Computed values

compound & case & functional & remark & result \\
\hline
breaking of the Si-O bond in a cluster model of SiO$_2$, Si(OH)$_3$-OSi(OH)$_3$, on reaction with HF in the aqueous phase & extra explicit waters: 3, etchant: 1 M, mechanism: associative & r2SCAN-D4/SMD//B3LYP-D4 & this method missed its lab check & free energy of the pre-reaction complex with respect to the isolated reactants at 25 °C 1.7 kJ mol⁻¹ \\
diamond(110) surface, elsewhere covered by H & reaction CH3* → CH2* + H* (decomposition of an adsorbed fragment; the group's H moves to a surface C atom that is bonded to its site) at two bonded surface atoms (C-CH3 and bare C), in-plane supercell area of 1.07 nm² & transition-state theory on HSE06-D3(BJ)//r2SCAN+rVV10 with a CCSD(T) cluster correction & r2SCAN+rVV10 missed its lab check on barriers & common logarithm of the barrier-crossing rate coefficient in s⁻¹ at 700 °C 4.7; common logarithm of the barrier-crossing rate coefficient in s⁻¹ at 900 °C 6.2; common logarithm of the barrier-crossing rate coefficient in s⁻¹ at 1100 °C 7.2 \\
CoCl2 adsorbed on Si-terminated CoSi2(111) precovered with 16.1 Si per nm² & 1.12 nm² cell & r2SCAN+rVV10//rev-vdW-DF2 & the same calculation in rev-vdW-DF2 missed its lab check on clean surfaces; it may split as it lands & adsorption energy E$_{ads}$ (negative = bound) -2.86 eV; change in E$_{ads}$ with respect to the pristine surface (positive = less strongly bound) 0.13 eV \\
bare tetragonal SrTiO3(001), TiO2-ended & ordered monolayer of C6H6O (R-OH → RO* + H*, R = phenyl, H* on a surface anion), 3-molecule cell, 4.95 molecules/nm² & rev-vdW-DF2 & this kind of calculation missed its lab check & monolayer height, measured from the uncoated surface's highest atom to the molecules' highest atom with H omitted 5.7 angstrom \\
amorphous 1:1:2 indium-gallium-zinc oxide & In atom (bonded to 5 O; 3.69 Å from the defect) at interstitial H (charge -1; as H on metal; nearest metals Ga at 1.7 Å, Zn at 2.2 Å, In at 2.2 Å, Zn at 2.8 Å and In at 3.1 Å) & DFT-r2SCAN & not checked against measurements; a learned potential made the glass; usually not the lowest form at this charge; without the cell's charged background, about 0.2 eV higher per unit of positive charge; with the core hole its sign may differ & In 1s BE shift (initial state only) vs. mean In BE of the defect-free film 0.17 eV; In 1s BE shift (initial state only, same atom, defective minus pristine) -0.10 eV \\
clean (111) surface of Cu$_2$O & N atom (bonded to 2 C and Si, and to Cu of the surface) of intact adsorbed SiMe2(NMe2)2, surface coverage 0.81 nm⁻² & r2SCAN ΔSCF on r2SCAN+rVV10 geometries & its lab check passed, but had no case like this; another termination may be more stable; the surface is metastable, as it has a lower form & N 1s binding energy (referenced to the vacuum level of the adsorbate-free surface, calibrated to one measured line) 404.93 eV \\
borosilicate glass with an atomic ratio B:Si = 4:15 (modeled as Si$_{30}$B$_8$O$_{72}$) & reaction Si-O + H2 → Si-H + H-O of one molecule with one Si-O bond, attack on Si bonded to 4 O, cleaving one typical 1.63 Å bond to O that bridges 2 Si at 126° & r2SCAN+rVV10 & barely checked against measurements; the glass is a bond-switching model; probably about 0.2 eV too low, to judge by coupled cluster on molecules & transition-state energy relative to the gas-phase molecule and pristine glass 2.62 eV; activation energy relative to the molecule's lowest-energy state next to the bond 2.68 eV \\
gaseous InHBr2 & name: dibromohydridoindium & binary-encounter-Bethe (BEB) theory on G0W0 levels//ωB97X-D3(BJ) & not checked against measurements & Maxwellian-averaged ionization rate coefficient at an electron temperature of 2 eV 4.2e-16 m³/s; Maxwellian-averaged ionization rate coefficient at an electron temperature of 3 eV 3.5e-15 m³/s; Maxwellian-averaged ionization rate coefficient at an electron temperature of 5 eV 2.2e-14 m³/s; Maxwellian-averaged ionization rate coefficient at an electron temperature of 10 eV 1e-13 m³/s \\
magnesium oxide & (Li$_{Mg}$ + N$_{O}$) complex, charge -1, spin 1/2, about C4v symmetry, nucleus: Mg with 5 O at 2.08 to 2.15 Å and 1 N at 2.10 Å, 2.1 Å from the atom with the most spin, mean of 4 alike & DFT-HSE06 & the isotropic part lacks core polarization & isotropic HFCC of magnesium-25 3.70 MHz; ²⁵Mg axial hyperfine parameter b (A∥ = a + 2b) -0.20 MHz \\
amorphous-phase Ga$_2$O$_3$ & Ga atom (with a share of the trapped electrons; neighbours O at 1.85, 1.88 and 1.92 Å; nearest metal Ga at 2.42 Å; 2.95 Å from the defect) at interstitial H (charge -1; as a hydroxyl; nearest metals Ga at 2.4 Å, Ga at 2.5 Å, Ga at 2.8 Å, Ga at 3.0 Å and Ga at 3.0 Å) & HSE06 on r2SCAN geometries & such values missed their lab check; a learned potential made the glass; metals trap two of the electrons; includes a lasting rearrangement of the glass; the sign means little, as η is near 1 & nuclear quadrupole coupling constant C_Q of ⁷¹Ga -21.7 MHz; electric field gradient asymmetry parameter 0.93 \\
bare monoclinic ZrO2(-111) & C atom (bonded to 3 H and Si; one of 3 alike) of intact adsorbed SiMe3(OMe), coverage 0.75 per nm² & HSE06 ΔSCF on r2SCAN+rVV10 geometries & its lab check passed, but had no case like this; at best metastable, as a reacted form is lower & C 1s binding energy (referenced to the vacuum level of the adsorbate-free surface, calibrated to one measured line) 290.12 eV \\
amorphous 2:3:1 indium-gallium-zinc oxide & Zn atom (bonded to 5 O and 1 H; to 5 O without the defect; 1.96 Å from the defect) at interstitial H (charge -1; as H on metal; nearest metals Zn at 1.7 Å, Zn at 2.0 Å, In at 2.4 Å, In at 2.8 Å and Ga at 3.6 Å) & DFT-r2SCAN & not checked against measurements; a learned potential made the glass; usually not the lowest form at this charge; includes a lasting rearrangement of the glass; without the cell's charged background, about 0.2 eV higher per unit of positive charge; with the core hole its sign may differ & Zn 1s BE shift (initial state only) vs. mean Zn BE of the defect-free film -0.62 eV; Zn 1s BE shift (initial state only, same atom, defective minus pristine) -0.01 eV \\